formula	symmetry	system	method	remark	result
potassium bismuth disulfide	R3m, no. 160	-	PET-OMat-S+D3(BJ) (machine-learned potential)	-	formation energy -0.91 eV/atom
Ti3CuAl2	P2/m, no. 10	-	DFT (PBEsol)	-	average volume per atom 15.1 Å³ per atom
AgInAl3	I4mm, no. 107	-	DFT (r2SCAN)	doubtful	DOS within ~0.4 eV of EF 0.261 states/eV per atom
InGa4P5	I-4	-	DFT (r2SCAN)	-	calculated band gap 1.92 eV
RbRhO2	R-3m, no. 166	-	SevenNet-0 (machine-learned potential)	without LO-TO splitting	maximum zone-center phonon frequency (no LO-TO splitting) 406 cm⁻¹
NaLiSrBr4	Cm, no. 8	at 4 GPa	DFT (PBEsol)	without LO-TO splitting	maximum zone-center phonon frequency (no LO-TO splitting) 278 cm⁻¹
Cr5Cu	Cmmm, no. 65	-	PET-OMat-S (machine-learned potential)	-	lowest zone-center optical phonon frequency (negative if imaginary) 102.4 cm⁻¹
TaNb4Mo	Cmmm, no. 65	+2% uniaxial strain along [100]	DFT (r2SCAN)	-	lowest zone-center optical phonon frequency (negative if imaginary) 115.2 cm⁻¹